Calculated properties

Task: estimate the r2SCAN result for Y$_{2}$MgAg$_{3}$ (P-3m1).
Answer: formation energy per atom -0.29 eV per atom